Relaxed structures from a DFT study of F on O's site next to Li on Ga's site in Ga2O3 (C2/m); on the Ga site with 4 O at a mean 1.84 Å and the O site with 4 Ga at a mean 2.01 Å

They can include metastable forms, forms that only their symmetry keeps from distorting, and reference structures, such as a clean host or a free molecule. Many lattices were held, and may come from another functional. Learned potentials proposed many of the starting structures, and made any amorphous part.

A supercell with the defect (1 F, 67 Ga, 1 Li and 101 O atoms, charge +2, net moment 3 μB), relaxed in HSE06:
170
Lattice="-3.3507 -4.5598 -11.2842 -1.3888 -12.1593 5.641 -10.8679 6.0797 -5.6454" pbc="T T T"
Ga -13.511 1.524 -15.28
O -13.063 -4.563 -13.487
O -13.047 -1.514 -13.503
O -13.038 1.537 -13.507
Ga -10.166 -3.041 -12.971
Ga -10.171 -0.008 -12.96
O -9.186 -1.524 -12.668
O -9.191 -4.559 -12.632
Ga -13.4 -3.028 -12.354
Ga -13.413 -6.083 -12.345
Ga -13.379 0.007 -12.347
O -11.506 -6.094 -11.665
O -5.387 -4.557 -11.652
O -11.507 -3.045 -11.664
O -11.508 0.001 -11.653
O -13.562 -7.585 -10.913
O -7.443 -6.076 -10.914
O -13.551 -4.596 -10.895
O -7.453 -3.053 -10.923
O -13.549 -1.534 -10.927
Ga -11.68 -10.662 -10.254
Ga -11.668 -7.662 -10.342
Ga -11.665 -4.513 -10.329
Ga -5.546 -6.074 -10.23
Ga -5.56 -3.041 -10.238
Ga -11.678 -1.515 -10.236
Ga -11.679 1.495 -10.238
O -3.631 -6.072 -9.927
O -9.774 -1.53 -9.918
O -9.772 1.516 -9.928
O -9.806 -7.587 -9.832
O -9.803 -4.582 -9.833
Ga -8.785 -9.122 -9.621
Ga -8.762 -6.085 -9.615
Ga -8.786 -3.046 -9.623
Ga -8.785 -0.008 -9.628
O -12.029 -12.164 -9.094
O -12.015 -9.114 -9.1
O -5.895 -7.585 -9.064
O -11.922 -6.092 -9.089
O -5.892 -4.557 -9.074
O -12.009 -3.062 -9.083
O -5.917 -1.526 -9.087
O -12.028 -0.009 -9.076
O -12.011 3.016 -9.061
O -8.331 -12.154 -7.854
O -8.337 -0.008 -7.852
O -8.348 -9.104 -7.844
O -8.364 -6.081 -7.828
O -8.353 -3.057 -7.843
Ga -5.44 -13.661 -7.272
Ga -5.436 -10.629 -7.295
Ga -11.621 -9.152 -7.324
Ga -5.393 -7.591 -7.304
Ga -5.393 -4.554 -7.311
Ga -11.626 -3.017 -7.307
Ga -5.473 -1.529 -7.316
Ga -11.572 -0.002 -7.299
Ga -11.566 3.028 -7.277
Li -11.612 -6.084 -7.23
O -10.579 4.557 -7.061
O -4.449 -12.149 -6.998
O -10.591 -10.636 -7.026
O -4.432 -9.121 -7.002
O -4.412 -6.071 -7.017
O -4.432 -3.017 -7.022
O -10.599 -1.531 -7.011
O -10.582 1.512 -7.01
O -10.578 -7.626 -6.906
O -10.58 -4.54 -6.893
Ga -8.669 -13.677 -6.698
Ga -8.67 -10.64 -6.692
Ga -8.574 -7.603 -6.658
Ga -8.575 -4.559 -6.657
Ga -2.534 -3.035 -6.701
Ga -8.683 -1.521 -6.688
Ga -8.677 1.518 -6.702
O -6.789 -13.681 -5.999
O -6.778 -10.636 -6.005
O -12.92 -9.095 -6.006
O -6.73 -7.596 -6
F -12.92 -6.077 -6.012
O -6.729 -4.559 -6.006
O -6.789 -1.528 -6.008
O -6.799 1.527 -6.017
O -8.839 -12.156 -5.289
O -8.805 -9.113 -5.285
O -8.785 -6.079 -5.283
O -2.685 -4.546 -5.284
O -8.808 -3.047 -5.277
O -2.679 -1.476 -5.274
O -8.84 -0.009 -5.283
O -8.836 3.047 -5.303
Ga -6.956 -12.159 -4.597
Ga -6.919 -9.128 -4.589
Ga -6.895 -6.084 -4.576
Ga -6.917 -3.033 -4.593
Ga -6.956 -0.003 -4.607
Ga -6.951 3.035 -4.61
Ga -13.098 -7.663 -4.545
O -11.132 -7.608 -4.504
O -11.134 -4.551 -4.496
O -5.028 -15.199 -4.281
O -5.043 -12.162 -4.26
O -5.013 -9.124 -4.258
O -4.995 -6.083 -4.265
O -5.008 -3.037 -4.271
O -11.165 -1.516 -4.273
O -5.04 0.001 -4.279
O -11.161 1.528 -4.264
Ga -4.055 -13.68 -3.979
Ga -4.048 -10.648 -3.972
Ga -10.159 -9.134 -4.014
Ga -4.015 -7.606 -3.978
Ga -10.169 -6.081 -4.048
Ga -4.017 -4.557 -3.976
Ga -10.163 -3.025 -4.007
Ga -4.047 -1.509 -3.978
Ga -10.175 0.008 -3.981
Ga -10.163 3.045 -3.991
O -7.289 1.516 -3.451
O -7.298 -10.638 -3.444
O -7.263 -7.603 -3.438
O -7.257 -4.559 -3.443
O -7.275 -1.523 -3.44
O -9.774 -6.085 -2.269
O -3.565 -13.645 -2.202
O -3.568 -10.672 -2.193
O -9.741 -9.111 -2.239
O -3.559 -7.613 -2.201
O -3.574 -4.557 -2.198
O -9.746 -3.057 -2.227
O -3.574 -1.513 -2.207
O -3.575 1.519 -2.215
Ga -6.861 -10.629 -1.673
Ga -6.81 -7.605 -1.664
Ga -6.793 -4.566 -1.678
Ga -6.809 -1.522 -1.676
O -5.891 -12.159 -1.379
O -5.833 -9.135 -1.374
O -5.821 -6.088 -1.373
O -11.971 -4.552 -1.411
O -5.834 -3.04 -1.339
Ga -4.032 -12.159 -1.062
Ga -3.933 -9.121 -1.051
Ga -10.058 -7.604 -1.07
Ga -10.068 -4.578 -1.08
Ga -3.917 -6.081 -1.047
Ga -3.918 -3.038 -1.044
Ga -3.925 0.005 -1.046
O -8.172 -7.593 -0.39
O -2.042 -6.077 -0.352
O -8.166 -4.571 -0.402
O -2.06 -9.141 -0.348
O -2.04 -3.033 -0.348
O -10.217 -6.069 0.329
O -4.076 -10.676 0.371
O -4.089 -7.608 0.367
O -4.096 -4.548 0.373
Ga -2.238 -10.569 1.105
Ga -2.21 -7.564 1.059
Ga -2.207 -4.545 1.063
O -6.424 -9.117 1.355
O -6.424 -6.076 1.361
Ga -5.451 -10.637 1.659
Ga -5.437 -7.598 1.658
O -2.44 -12.157 2.167
O -2.534 -9.09 2.231
O -2.55 -6.061 2.219
Ga -2.087 -12.159 3.984

A supercell with the defect (1 F, 67 Ga, 1 Li and 101 O atoms, charge +2, net moment 1 μB), relaxed in HSE06:
170
Lattice="-3.3507 -4.5598 -11.2842 -1.3888 -12.1593 5.641 -10.8679 6.0797 -5.6454" pbc="T T T"
Ga -13.511 1.523 -15.28
O -13.062 -4.563 -13.487
O -13.046 -1.514 -13.502
O -13.038 1.537 -13.506
Ga -10.165 -3.041 -12.971
Ga -10.171 -0.008 -12.96
O -9.186 -1.524 -12.668
O -9.191 -4.559 -12.633
Ga -13.399 -3.028 -12.353
Ga -13.412 -6.083 -12.344
Ga -13.378 0.007 -12.346
O -11.506 -6.095 -11.665
O -5.387 -4.557 -11.652
O -11.507 -3.046 -11.664
O -11.508 0.001 -11.653
O -13.563 -7.586 -10.914
O -7.443 -6.077 -10.914
O -13.55 -4.596 -10.894
O -7.453 -3.053 -10.923
O -13.548 -1.535 -10.927
Ga -11.68 -10.662 -10.254
Ga -11.669 -7.663 -10.342
Ga -11.664 -4.514 -10.328
Ga -5.546 -6.075 -10.23
Ga -5.56 -3.041 -10.238
Ga -11.677 -1.516 -10.235
Ga -11.679 1.494 -10.237
O -3.631 -6.072 -9.926
O -9.773 -1.53 -9.918
O -9.772 1.516 -9.928
O -9.807 -7.587 -9.831
O -9.802 -4.582 -9.836
Ga -8.785 -9.121 -9.621
Ga -8.762 -6.085 -9.614
Ga -8.786 -3.046 -9.624
Ga -8.785 -0.008 -9.628
O -12.029 -12.164 -9.093
O -12.015 -9.114 -9.1
O -5.895 -7.585 -9.064
O -11.925 -6.094 -9.089
O -5.892 -4.557 -9.074
O -12.007 -3.064 -9.082
O -5.917 -1.526 -9.087
O -12.028 -0.009 -9.075
O -12.011 3.016 -9.061
O -8.331 -12.154 -7.853
O -8.337 -0.008 -7.852
O -8.348 -9.104 -7.844
O -8.365 -6.081 -7.827
O -8.355 -3.058 -7.843
Ga -5.44 -13.661 -7.272
Ga -5.436 -10.629 -7.294
Ga -11.621 -9.152 -7.324
Ga -5.393 -7.591 -7.304
Ga -5.393 -4.554 -7.31
Ga -11.626 -3.018 -7.305
Ga -5.473 -1.529 -7.316
Ga -11.572 -0.002 -7.299
Ga -11.566 3.028 -7.277
Li -11.614 -6.083 -7.23
O -10.579 4.557 -7.061
O -4.449 -12.149 -6.998
O -10.591 -10.636 -7.026
O -4.431 -9.121 -7.002
O -4.411 -6.071 -7.017
O -4.432 -3.017 -7.022
O -10.599 -1.531 -7.01
O -10.582 1.511 -7.01
O -10.579 -7.626 -6.908
O -10.581 -4.54 -6.886
Ga -8.668 -13.677 -6.697
Ga -8.67 -10.64 -6.692
Ga -8.574 -7.603 -6.658
Ga -8.576 -4.559 -6.656
Ga -2.534 -3.035 -6.701
Ga -8.683 -1.522 -6.688
Ga -8.677 1.518 -6.702
O -6.788 -13.681 -5.998
O -6.777 -10.636 -6.005
O -12.92 -9.095 -6.006
O -6.73 -7.596 -6
F -12.922 -6.077 -6.013
O -6.729 -4.559 -6.006
O -6.789 -1.528 -6.008
O -6.799 1.527 -6.017
O -8.839 -12.156 -5.289
O -8.805 -9.113 -5.286
O -8.784 -6.08 -5.283
O -2.685 -4.546 -5.284
O -8.807 -3.047 -5.276
O -2.679 -1.476 -5.273
O -8.84 -0.009 -5.283
O -8.836 3.047 -5.303
Ga -6.956 -12.159 -4.597
Ga -6.919 -9.128 -4.589
Ga -6.895 -6.084 -4.575
Ga -6.917 -3.033 -4.593
Ga -6.956 -0.003 -4.607
Ga -6.951 3.035 -4.61
Ga -13.098 -7.663 -4.545
O -11.132 -7.608 -4.505
O -11.133 -4.551 -4.499
O -5.028 -15.199 -4.281
O -5.043 -12.162 -4.26
O -5.013 -9.124 -4.258
O -4.995 -6.083 -4.265
O -5.008 -3.037 -4.271
O -11.165 -1.515 -4.273
O -5.04 0.001 -4.279
O -11.161 1.528 -4.264
Ga -4.055 -13.681 -3.978
Ga -4.048 -10.648 -3.972
Ga -10.159 -9.134 -4.014
Ga -4.015 -7.607 -3.978
Ga -10.169 -6.081 -4.049
Ga -4.017 -4.557 -3.976
Ga -10.162 -3.025 -4.007
Ga -4.047 -1.509 -3.978
Ga -10.175 0.008 -3.98
Ga -10.163 3.045 -3.991
O -7.289 1.516 -3.45
O -7.298 -10.638 -3.444
O -7.263 -7.603 -3.438
O -7.257 -4.559 -3.443
O -7.274 -1.523 -3.44
O -9.774 -6.085 -2.269
O -3.565 -13.646 -2.202
O -3.568 -10.672 -2.192
O -9.741 -9.111 -2.24
O -3.559 -7.613 -2.201
O -3.574 -4.557 -2.198
O -9.746 -3.057 -2.227
O -3.573 -1.513 -2.207
O -3.575 1.519 -2.215
Ga -6.861 -10.629 -1.673
Ga -6.81 -7.605 -1.664
Ga -6.793 -4.566 -1.677
Ga -6.809 -1.522 -1.676
O -5.89 -12.159 -1.379
O -5.833 -9.135 -1.374
O -5.821 -6.088 -1.373
O -11.971 -4.552 -1.411
O -5.834 -3.04 -1.339
Ga -4.032 -12.159 -1.062
Ga -3.933 -9.121 -1.051
Ga -10.058 -7.605 -1.07
Ga -10.068 -4.578 -1.08
Ga -3.917 -6.081 -1.047
Ga -3.918 -3.038 -1.044
Ga -3.925 0.005 -1.046
O -8.173 -7.593 -0.39
O -2.043 -6.077 -0.352
O -8.166 -4.572 -0.402
O -2.06 -9.141 -0.348
O -2.04 -3.034 -0.348
O -10.217 -6.07 0.329
O -4.077 -10.676 0.371
O -4.089 -7.608 0.367
O -4.097 -4.548 0.373
Ga -2.238 -10.569 1.105
Ga -2.21 -7.564 1.059
Ga -2.207 -4.545 1.063
O -6.424 -9.117 1.355
O -6.424 -6.076 1.361
Ga -5.451 -10.637 1.659
Ga -5.437 -7.597 1.658
O -2.438 -12.157 2.166
O -2.533 -9.09 2.231
O -2.55 -6.061 2.219
Ga -2.087 -12.159 3.984
